Calculated properties

entrance-channel complex of the gas-phase RhCl(CO) + CH4 → RhH(CH3)Cl(CO) oxidative addition, triplet
functional: ωB97X-D3(BJ)
remark: a structure keeps a stray imaginary mode
ΔS(298 K, 1 bar) relative to separated reactants: -81.9 J/(mol K)
Hirshfeld fragment charge (first reactant): -0.04 e
net spin population on the first reactant fragment: 1.95

OH/NH-covered β-Si3N4(0001), with 6.0 OH nm⁻² and 6.0 NH nm⁻², reaction O-H* + Ru(tmm)(CO)3 → O-Ru(CO)3(tmm·H)* (Ru(tmm)(CO)3 = tricarbonyl(trimethylenemethane)ruthenium), 1.50 nm² cell
functional: optB88-vdW//r²SCAN+rVV10
remark: not checked against measurements; the slab has a lower form
reaction energy with the products still adsorbed, referenced to the separated reactants: -0.71 eV

RhAl in Pm-3m, 0.2 at.% excess Rh
functional: PBEsol + transition-state theory with r²SCAN vibrations
remark: the same calculation in r2SCAN missed its lab check on diffusion in compounds; a lower path may exist
diffusion activation energy Q at 300 °C for net transport of entire formula units (not tracer diffusion): 2.54 eV
common logarithm of the net-transport formula-unit diffusivity (not a tracer diffusivity) in cm²/s at 100 °C: -37.9
common logarithm of the net-transport formula-unit diffusivity (not a tracer diffusivity) in cm²/s at 300 °C: -25.7
common logarithm of the net-transport formula-unit diffusivity (not a tracer diffusivity) in cm²/s at 400 °C: -22.4

gaseous Al(CF3)Cl, name: chloro(trifluoromethyl)aluminium
functional: ωB97X-D3(BJ)
ZPE: 0.404 eV
minimum harmonic frequency ω_min: 26 cm⁻¹
harmonic wavenumber of the highest-frequency mode: 1167 cm⁻¹

low-density amorphous InGaZnO4 (5.24 g/cm³), Ga atom (bonded to 4 O; 3.88 Å from the defect) at an O vacancy (charge +2; the missing O was bonded to 2 Ga and 1 Zn; nearest metals Ga at 2.2 Å, Zn at 2.3 Å, Ga at 2.6 Å, Zn at 3.0 Å and Ga at 3.3 Å)
functional: DFT (r2SCAN)
remark: not checked against measurements; a learned potential made the glass; the structure isn't a minimum in HSE06; includes a lasting rearrangement of the glass; without the cell's charged background, about 0.2 eV higher per unit of positive charge; with the core hole its sign may differ
Ga 1s binding energy shift without final-state effects, relative to the Ga average in the defect-free film: 0.32 eV
ΔEB(Ga 1s, initial state) with respect to the same site in the defect-free cell: -0.12 eV

polar orthorhombic (Pca21) Hf0.5Zr0.5O2 with Ce on 9.38% of the cation sites, stress-free, one quasi-random Zr15Hf14Ce3O64 cell, uniform polarization reversal with the polar and spacer layers swapping roles
functional: DFT (PBEsol)
remark: not checked against measurements
energy of the switched state relative to the initial state, with the dopant sites unchanged: -0.1 meV per formula unit
half the switched polarization along c: 49.8 μC/cm²

gas-phase reaction Al(NMe2)2(OiPr) → Al(NMe2)2 + OiPr
functional: a collision-limit estimate on ωB97M-V//PBE0-D3(BJ)
remark: not checked against measurements
common logarithm of an upper bound on the high-pressure-limit rate constant in s⁻¹ at 200 °C: -34.9
common logarithm of an upper bound on the high-pressure-limit rate constant in s⁻¹ at 300 °C: -25.3
common logarithm of an upper bound on the high-pressure-limit rate constant in s⁻¹ at 400 °C: -18.5

a-Al2O3 with a surface OH coverage of 7.2 per nm², reaction O-H* + Ru(EtCp)2 → O-Ru(EtCp)* + EtCpH (Ru(EtCp)2 = bis(ethylcyclopentadienyl)ruthenium), 1.11 nm² cell
functional: optB88-vdW//r²SCAN+rVV10
remark: r2SCAN+rVV10 missed its lab check on barriers; includes a surface proton's move; one patch of a glass that a learned potential made; the slab has a lower form
activation barrier from the adsorbed state: 1.88 eV

a-HfO2 with a surface OH coverage of 6.7 per nm², reaction Ru(dmbd)(CO)3 → Ru(dmbd)(CO)2* + CO (Ru(dmbd)(CO)3 = tricarbonyl(2,3-dimethylbutadiene)ruthenium), 1.19 nm² cell
functional: HSE06-D3(BJ)//r²SCAN+rVV10
remark: r2SCAN+rVV10 missed its lab check on barriers; one patch of a glass that a learned potential made; other bonds change too; the saddle may be that of another motion
activation barrier from the adsorbed state: 1.97 eV
ΔE‡ relative to the separated reactants: 0.67 eV

gas-phase dissociation AlMe2(NMe2) → AlMe2 + NMe2
functional: CCSD(T)//ωB97X-D3(BJ)
remark: not checked against measurements
BDE(0 K): 4.15 eV

gas-phase dissociation Si(OEt)4 → Si(OEt)3 + OEt
functional: r²SCAN-D4//ωB97X-D3(BJ)
remark: not checked against measurements; a structure keeps a stray imaginary mode
BDE(0 K): 4.94 eV

L12 Al3Zr(111) under a thin melt-quenched SiO2 layer, layer of 39 atoms per nm², mean of 2 samples, 116 Å² surface cell
functional: DFT (r2SCAN)
remark: not checked against measurements; a learned potential made the layer; a wider cell would probably scatter more
share of surface-reflected electrons that conserve k∥: 0.48
interband share of electron reflection: 0.22